Simulation summary

formula	symmetry	system	theory	remark	result
polar orthorhombic (Pca21) ZrO₂	-	biaxially strained (0%) (101) film, monodomain state, direction 1 the long axis and direction 3 the polar axis, with P measured from fluorite	DFT (LDA)	not checked against measurements	elastic constant C44 87 GPa; elastic constant C55 94 GPa; elastic constant C66 131 GPa
amorphous GaZnO_x (Ga/Zn = 1/1)	-	O atom (neighbours Ga at 1.92 Å (which has 3 O), Ga at 1.97 Å (5 O), Zn at 2.01 Å (4 O), Zn at 2.08 Å (5 O); 3.18 Å from the defect) at an O vacancy (charge +1; the missing O was bonded to 1 Ga and 3 Zn; nearest metals Ga at 1.9 Å, Zn at 2.5 Å, Zn at 2.6 Å, Zn at 2.7 Å and Ga at 3.6 Å)	LAK on r2SCAN geometries	not checked against measurements; a learned potential made the glass; this form is never the stable one in HSE06	isotropic component of the ¹⁷O hyperfine tensor -63.5 MHz; ¹⁷O hyperfine coupling A_xx (smallest-magnitude principal value) -53.1 MHz; principal value of A(¹⁷O) with the second-largest magnitude -53.2 MHz; largest-magnitude ¹⁷O A-tensor principal component -84.3 MHz
cubic TiN (titanium(III) nitride)	Fm3̄m, #225	substitutional Ta on the Ti site, element-rich limits at μ_i = μ_i(pure element) or where a vacancy formation energy reaches zero, other compounds neglected	PBEsol on r2SCAN geometries	not checked against measurements	dissolution energy of Ta from bulk Ta (Ti-rich) 0.42 eV; dissolution energy of Ta from bulk Ta (N-rich) -2.11 eV
zinc blende Ge₀.₅Si₀.₅	F4̄3m, #216	substitutional Pt on the Ge site, ordered approximant, 1×10²⁶ neutral defects/m³	r2SCAN + T-matrix and Boltzmann transport	this method missed its lab check; rough, as its electronic state depends on the k-points; the real, disordered material conducts heat much less well; rough, as an atom is too loosely held to be harmonic	κ_L (300 K, defect mass perturbation only) 46.5 W/m·K; κ_L (300 K, defect IFC perturbation only) 25.8 W/m·K
[Cu(C₇H₅O₂)(H₂O)₂] species in an aqueous medium	-	T-shaped, singlet, ligand bound by 1 carboxyl O; ligand, in any protonation state: benzoate	B3LYP-D4/C-PCM with no outer waters	-	length of the bond between Cu and the carboxyl O of the ligand 1.909 Å; shortest copper–water bond length 1.966 Å; longest Cu–OH2 bond length 2.380 Å
cubic IrAl	Pm3̄m, #221	one F atom captured by the Ir monovacancy, F coordinated by 6 Al, vacancy formation energy included, F from HF releasing H₂, removed Ir referenced to elemental Ir	r2SCAN+rVV10 on rescaled r2SCAN geometries	not checked against measurements; the real crystal is probably full of vacancies, unlike this ideal one	solution energy without ZPE correction 1.92 eV; ΔE_sol (with r2SCAN ZPE correction) 1.85 eV
N_O in amorphous Ga-Zn oxide (Ga:Zn = 2:1)	-	relative to half a molecule each of N₂ and O₂, electron chemical potential at the CBM, O site originally bonded to Ga at 1.87, 1.90 and 1.94 Å	HISS	a learned potential made the glass; not checked against measurements, and a related check on crystals missed; a single hole may be bound too weakly; one site in one model	formation energy of the defect in the 0 charge state 4.41 eV
interstitial H in amorphous In-Zn oxide (In:Zn = 1:3)	-	153-atom sample no. 3	DFT-r2SCAN	a learned potential made the glass; not checked against measurements; the RPA puts such levels lower in energy; the trap may ionise in a larger cell	(+1/-1) charge transition level below the conduction band minimum, between the most stable site of each charge state -1.34 eV
MgCp2 adsorbed on bare NiAl(110)	-	molecular adsorption, coverage 1.08 nm⁻²	rev-vdW-DF2	the same calculation in r2SCAN+rVV10 missed its lab check; partly dissociated, with a bond stretched by over 18%	binding energy to the surface (negative if bound) -0.88 eV
amorphous WO3 with 4.1 OH per nm² (a model of tungsten's native oxide)	-	reaction Hf(NMe2)4 → HfC8H24N4(H2)* (in which the surface's O-H bond parts, with what it took from the surface in brackets; Hf(NMe2)4 = tetrakis(dimethylamido)hafnium) at a full inhibitor layer of trimethoxy(propyl)silane (bound by Si(nPr)(OMe)3 + H* → SiC5H13O2* + CH4O; 2.0 per nm²), less one molecule per cell,, 1.46 nm² cell, gas at 10 Pa	transition-state theory on optB88-vdW//r2SCAN+rVV10	not checked against measurements; from a constrained structure, not a true saddle; one patch of a glass that a learned potential made; with estimated vibrations	log10 of the forward rate constant from the adsorbed state (s⁻¹) at 250 °C -30.6
H at an interstitial site in amorphous In-Zn oxide (In:Zn = 2:1 at. ratio)	-	structure 1, 168 atoms per cell	r2SCAN + transition-state theory	a learned potential made the glass; the activation energy is too high, to judge by measurements	log10(D [cm²/s]) (q = +1, T = 100 °C) -16.9; log10(D [cm²/s]) (q = +1, T = 200 °C) -13.5; log10(D [cm²/s]) (q = +1, T = 300 °C) -11.4; log10(D [cm²/s]) (q = +1, T = 400 °C) -9.9
dissociation of adsorbed Ru(cyclo[CCH₂CH₂CHCHCH₂CH₂CH])(CO)₃ into Ru(CO)₃* and cyclo[CCH₂CH₂CHCHCH₂CH₂CH]* on Ru(0001)	-	-	rev-vdW-DF2	this method missed its lab check; a ligand is bound by another atom than usual; the saddle is mainly another motion than the bond's breaking	activation energy from the adsorbed reactant 0.05 eV
m-phase HfO₂ (P21/c) containing lanthanum at 12.5% and tungsten at 6.25% of all cations	-	σ = 0, single SQS configuration, Hf₂₆La₄W₂O₆₄	r2SCAN+rVV10	not checked against measurements; the monoclinic phase is strongly distorted	relative energy with respect to the ferroelectric Pca2_1 phase -29.3 meV per formula unit
freestanding MgO thin film with (210) surfaces and 16 cation layers derived from the Fm-3m rocksalt structure	-	2×1 supercell, 2 H₂O adsorbed on each surface per 39 Å² cell	LDA on r2SCAN+rVV10 geometries	not checked against measurements; sensitive to the arrangement of H	absolute value of the vacuum-level discontinuity across the film 0.01 eV
cubic RuAl (ruthenium monoaluminide)	Pm3̄m, #221	(110)[001] shear test under a steady hydrostatic tensile preload of 2 GPa, otherwise free to deform, stress and strain zeroed after preloading	DFT-r2SCAN	not checked against measurements; run without spin, though a magnetic state lies lower at the highest stress; approximate; only a few wavevectors were tested	critical true stress σ_c (phonon instability occurs first) 17.3 GPa; engineering shear strain at which the crystal first becomes unstable 18.2 %
gaseous AlH2(SiH3)	-	name: dihydrido(silyl)aluminium	binary-encounter-Bethe (BEB) theory on Hartree-Fock orbitals with an ωB97M-V threshold	not checked against measurements	σ_ion (total, electron impact, 10 eV) 0.0350 Å²; σ_ion (total, electron impact, 12 eV) 0.511 Å²; σ_ion (total, electron impact, 15 eV) 1.89 Å²; σ_ion (total, electron impact, 20 eV) 4.34 Å²; σ_ion (total, electron impact, 30 eV) 7.25 Å²; σ_ion (total, electron impact, 50 eV) 8.75 Å²